c-CeO2(100) (fluorite, Fm-3m, free-standing slab, 3 cation layers), clean surface
functional: r2SCAN+rVV10
remark: not checked against measurements
surface stress along the cell's 5.43 Å edge (positive if tensile): 0.84 N/m
surface stress perpendicular to the cell's 5.43 Å edge (positive if tensile): 0.84 N/m
magnitude of the shear surface stress along the cell's 5.43 Å edge: 0.00 N/m